{"compound": "sodium peroxide", "space_group": "No. 189", "method": "HSE06@PBE", "calculated minimum direct band gap [eV]": 4.423}